Within transition-state theory on optB88-vdW//r²SCAN+rVV10, bis(ethylcyclopentadienyl)ruthenium adsorbed on a full inhibitor layer of butyltrihydroxysilane (bound by Si(nBu)(OH)3 → SiC4H11O3* + H*; 2.8 per nm²), less one molecule per cell, on methylated amorphous SiO2 (a model of SiOCH), with 2.8 Si-CH3 and 1.4 OH per nm² (1.45 nm² cell, gas at 10 Pa) (remark: not checked against measurements; one patch of a glass that a learned potential made; the slab may have a lower form; with estimated vibrations) is found to have a log10 θeq of the intact molecule at 250 °C, neglecting reactions of -3.7.
S(ads) on bare W(110), atomic adsorption (adsorbate density 0.88 nm^-2) was studied in rev-vdW-DF2 (remark: the same calculation in r2SCAN+rVV10 missed its lab check), where its E_slab+ads − E_slab − E_ads,free equals -6.33 eV.